| formula | space group | functional | remark | E − E_bcc [meV atom⁻¹] |
|---|---|---|---|---|
| Mo | P6/mmm | optB88-vdW | doubtful: it includes the strain energy of another functional's geometry | 396.1 |
| hexagonal close-packed nickel | - | LDA | doubtful: it includes the strain energy of another functional's geometry | -81.46 |
| tantalum metal | Fm3̄m, #225 | GGA-PBEsol | doubtful: it includes the strain energy of another functional's geometry | 266.6 |
| copper | Fm3̄m, #225 | RPBE | doubtful: it includes the strain energy of another functional's geometry | -36.75 |
| elemental iron | Fm3̄m, #225 | r²SCAN | doubtful: it includes the strain energy of another functional's geometry | 976.3 |